When Li at an interstitial site adjacent to a Be-on-Ga substitution in monoclinic gallium(III) oxide (charge 0, on the Ga site with 4 O at 1.84 to 1.87 Å, atom: Be with 3 O at 1.55 to 1.59 Å and 1 Li at 2.27 Å, part of the defect) is calculated with PBEsol ΔSCF on r2SCAN geometries (remark: such values missed their lab check, which had only other elements), the core-level Be 1s binding-energy shift (relative to Be on Ga's site at charge -1) is 0.46 eV.
When atomic fluorine adsorbed on the (110) surface of tungsten (Im3̄m) (unreconstructed, with the step along [1-11], on the vicinal (5 4 -1) surface with terraces 11.6 Å wide, one F per 8.2 Å of step, with F in the terrace's middle, bonded to 2 W of the terrace) is calculated with RPBE on rescaled PBEsol geometries (remark: not checked against measurements), the energy relative to its best terrace site is 0.13 eV.
When an O vacancy with added H and OH near the interface of amorphous SiO2 on monolayer MoS2 (1.8 Å into the amorphous SiO2 from interface 1) is calculated with HISS (remark: one site in one model; shallow levels aren't counted; a lower structure may be missing), the stable charge across the gap of monolayer MoS2 is 0.00 e.
When the gas-phase reaction MoO2(acac)2 + SiH3NHSiH3 → MoO(N(SiH3)2)(acac)2(OH) (second reactant: a molecular model of an imide bridge; surface modeled: silicon nitride; acac: acetylacetonate) is calculated with PW6B95-D3(BJ)//ωB97X-D3(BJ) (remark: not checked against measurements; part of the path wasn't followed, so the barrier may be higher), the activation enthalpy at 298 K (from separated reactants, singlet path) is 116.9 kJ/mol.
When an Y-on-Ti substitution in rutile titanium dioxide (net spin 1 μB at charge 0 and 0 μB at charge -1) is calculated with HISS (remark: depends on the cell's size; such values missed their lab check), the effective phonon energy (charge 0, along the 0/-1 configuration coordinate) is 38 meV, the relaxation energy (charge -1, from the geometry of charge 0) is 1.59 eV, the Huang Rhys factor (charge -1, from the geometry of charge 0) is 35, the effective phonon energy (charge -1, along the 0/-1 configuration coordinate) is 41 meV and the emission width at 0 K (electron capture at charge 0) is 0.62 eV.
We ran PBEsol + transition-state theory with r2SCAN vibrations on an adsorbed Mo atom on the mixed Mo/Si termination of C11b MoSi₂(110) (ideal cut) (remark: the same calculation in r2SCAN missed its lab check on pure metals' adatoms; its lowest form is Mo on Si's site plus Si adatom; this ideal face wouldn't be stable in equilibrium; may not be converged with the cell's size) and found that its log10 of the surface mass-transport diffusivity δD in cm³/s at 100 °C (across [-110], stoichiometric crystal) is -60.5, its log10 of the surface mass-transport diffusivity δD in cm³/s at 300 °C (across [-110], stoichiometric crystal) is -42.8 and its log10 of the surface mass-transport diffusivity δD in cm³/s at 400 °C (across [-110], stoichiometric crystal) is -37.9.
When the gas-phase protolysis TiCpCl2F + HF → TiCpClF2 + HCl is calculated with CCSD(T)//ωB97X-D3(BJ) (remark: the same calculation in ωB97M-V missed its lab check on transition metals' reaction enthalpies), the reaction enthalpy at 298 K is -10.3 kJ/mol.
We ran PBEsol on r2SCAN+rVV10 geometries on a free-standing (011) slab of polar orthorhombic (Pca21) ZrO₂ with 8 cation layers (polar axis c, with 4 H2O taken up on each face and 1 × (H⁺ taken off on the positive face and H⁺ added on the negative face) per 38 Å² cell) (remark: not checked against measurements; some molecules are loosely bound and turn easily; sensitive to the arrangement of H) and found that its vacuum level at the polarization's positive face minus that at its negative face is 1.22 eV.